Computed values

formula, space group, system, functional, "shortest Li–P bond length, q = -1 [Å]", off-center displacement of Li (charge state -1) [Å]
zinc-blende GaP, F-43m, Li on Ga's site, HSE06, 2.32, 0.08